According to r²SCAN+rVV10, the etch step (*O)3ZrF + HF(g) → (*O)2ZrF2···*OH (HF adding across the Zr-O back bond; Zr in place of the reacting Si atom) on hydroxylated (101) face of α-cristobalite (SiO$_2$) bearing 4.9 Q³ silanols per nm² (1.63 nm² cell) has a highest occupied orbital energy of the initial slab on the absolute vacuum scale of -8.23 eV, a LUMO level of the slab before the etch step (E$_{vac}$ = 0) of -1.77 eV and a difference in outward supercell dipole between the transition state and the starting surface (TS minus surface) of -0.13 e Å.
At the harmonic transition-state theory on RPBE//rev-vdW-DF2 level, the reaction AlH2Br* → AlH2* + Br* on Al-terminated Al3Ta(110) shows a log10 of the forward rate constant in s⁻¹ at 200 °C of 6.9, a log10 of the forward rate constant in s⁻¹ at 300 °C of 8.0, a log10 of the forward rate constant in s⁻¹ at 400 °C of 8.7, a base-10 logarithm of the per-site reverse rate constant in s⁻¹ at 300 °C and unit coverages of 11.3 and a log10 of the reaction probability per gas-surface collision at 300 °C of 0.0.
At the transition-state theory on rev-vdW-DF2//r²SCAN+rVV10 level, the reaction ethanedithiol → C2H5S2* + H* (by S-H scission; ethanedithiol = 1,2-ethanedithiol) on bare (111) face of copper (0.88 nm² cell, gas at 10 Pa) (remark: this method missed its lab check on sticking probabilities; assumes that the H is carried off) shows a log10 of the net rate per site in s⁻¹ at 150 °C, ignoring competing reactions of 4.4, a log10 of the net rate per site in s⁻¹ at 250 °C, ignoring competing reactions of 4.4, a log10 of the net rate per site in s⁻¹ at 350 °C, ignoring competing reactions of 4.2 and a log10 of the net rate per site in s⁻¹ at 450 °C, ignoring competing reactions of 4.0.
At the B2GP-PLYP-D3(BJ)//ωB97X-D3(BJ) level, the gas-phase dissociation Ti(C5Me5) → Ti + C5Me5 (remark: not checked against measurements; a ground state's spin is unsure) shows a 0 K bond dissociation energy of 3.32 eV.
According to r²SCAN+rVV10, wurtzite-type Al$_{0.67}$Sc$_{0.33}$N with lanthanum substituted on 16.7% of the cation sites ((0001) film at +1% biaxial strain, one quasi-random Al24Sc16La8N48 cell) has a mean atomic charge of Al from Bader analysis of 2.48 e, a mean atomic charge of Sc from Bader analysis of 1.88 e, a mean atomic charge of La from Bader analysis of 1.81 e and a mean atomic charge of N from Bader analysis of -2.17 e.
According to HSE06 on r²SCAN geometries, a Ga atom (bonded to 4 O at 1.82 to 1.90 Å) in low-density a-InGaZnO$_4$ model with ρ = 5.24 g·cm⁻³ (defect-free, quenched sample 8) (remark: such values missed their lab check; a learned potential made the glass) has a NQCC C_Q for Ga-71 of 15.0 MHz.
According to RPBE, a single W adatom on a single pseudomorphic layer of Ag on Pt(111) (remark: the same calculation in r2SCAN+rVV10 missed its lab check on metal adatoms; the added element's arrangement is assumed) has an atomic adsorption energy with respect to the isolated atom (negative means binding) of -2.024 eV.
At the rev-vdW-DF2 level, the elementary step SiH$_3$Cl* → SiH$_2$Cl* + H* on the Si-terminated (210) surface of TiSi (cell with b < c < a) (remark: this method missed its lab check) shows an activation barrier relative to the adsorbed reactant of 0.15 eV and a transition-state energy referenced to the vapour-phase reactant of -1.30 eV.
At the RPBE-D3//r²SCAN+rVV10 level, hexafluorobutadiene adsorbed on bare anatase TiO2(101) (coverage 0.86 per nm², intact) (remark: not checked against measurements; at best metastable, as a reacted form is lower in r2SCAN+rVV10) shows an electronic adsorption energy ΔE$_{ads}$, exothermic negative of -0.41 eV.
At the PBE0-D3(BJ)//ωB97X-D3(BJ) level, gaseous AsOCl3 (name: trichlorooxoarsenic) (remark: not checked against measurements) shows a vertical IE of 11.19 eV, an ionization energy (adiabatic) of 10.50 eV, a vertical electron affinity (VEA) of 1.55 eV, an EA_adiab of 2.89 eV and a VDE of the anion of 4.17 eV.
According to harmonic transition-state theory on RPBE//rev-vdW-DF2, the reaction Rh(acac)(CO)2* → Rh(CH3C(O)CHC(CH2)O)(CO)2* + H* on Rh(111) precovered with 10.2 H per nm² (1.57 nm² cell, acac: acetylacetonate) (remark: may be too fast, as any rise to the separated fragments isn't counted) has a log10 of the forward rate constant in s⁻¹ at 200 °C of 6.4, a log10 of the forward rate constant in s⁻¹ at 300 °C of 7.4, a log10 of the forward rate constant in s⁻¹ at 400 °C of 8.2 and a log10 of the unblocked reaction probability per gas-surface encounter at 300 °C (no blocking by the layer) of -8.8.
At the HSE06 on r²SCAN geometries level, an O atom (neighbours Ga at 1.83 Å (which has 3 O), Zn at 1.94 Å (4 O), Ga at 1.99 Å (5 O); 5.79 Å from the defect) at an O vacancy holding one H (charge 0; as H on metal; the missing O was bonded to 2 Ga and 1 Zn; nearest metals Zn at 1.9 Å, Ga at 1.9 Å, Ga at 2.3 Å, Zn at 3.3 Å and Ga at 3.3 Å) in amorphous Ga-Zn oxide (Ga:Zn = 1:1) (remark: a learned potential made the glass; this form is never the stable one in HSE06) shows a s-orbital spin population in the atom's PAW sphere of 0.004 electrons and a p component of the local spin magnetization in the PAW sphere of 0.086 electrons.
At the r2SCAN level, a substitutional lanthanum impurity at the barium site (LaBa) in tetragonal perovskite TiBaO$_3$ (remark: the perfect host is probably unstable at 0 K) shows a d$_{min}$(La–O), q = +1 of 2.56 Å and a distance of the La atom from the lattice site, charge +1 of 0.17 Å.
At the r²SCAN+rVV10 level, the reaction O-[C3H9Si]* + Ru(EtCp)2 → O-Ru(EtCp)* + [C3H9Si]EtCp (Ru(EtCp)2 = bis(ethylcyclopentadienyl)ruthenium) at a full inhibitor layer of (dimethylamino)trimethylsilane (bound by SiMe3(NMe2) + H* → SiC3H9* + C2H7N; 2.7 per nm²), less one molecule per cell, on a-Al$_2$O$_3$ with a surface OH coverage of 7.2 per nm² (1.11 nm² cell) (remark: not checked against measurements; one patch of a glass that a learned potential made; the slab has a lower form) shows a transition-state energy referenced to the reactants at infinite separation of 2.74 eV, an E$_a$ from the adsorbed state of 3.66 eV, a ΔE$_r$ for forming the adsorbed products from the non-interacting reactants of 2.56 eV and a net reaction energy with reactants and products at infinite separation of 3.58 eV.
According to PBE0-D3(BJ)//ωB97X-D3(BJ), the gas-phase electron-impact dissociative ionization CH$_3$CCl$_3$ + e⁻ → H⁺ + CCl$_3$CH$_2$ + 2e⁻ (parent molecule: 1,1,1-trichloroethane) has a thermochemical onset at 0 K of 17.86 eV.
According to r²SCAN ΔSCF, N on Si's site next to interstitial C in diamond cubic Si in Fd-3m (charge -1, atom: Si with 1 N at 1.76 Å, 1 C at 1.94 Å and 2 Si at 2.38 to 2.65 Å, 1.8 Å from the defect) (remark: such values missed their lab check; one k-point can split like atoms by about 0.3 eV; the frozen core may make Si's shifts 10 to 20% too large) has an E$_B$(Si 2p) − E$_B$(Si 2p, perfect crystal) of -0.17 eV, a Si 2p BE shift due to initial-state effects, relative to the perfect lattice of 0.02 eV and a core-hole screening component of the silicon 2p XPS chemical shift vs. the defect-free crystal of -0.19 eV.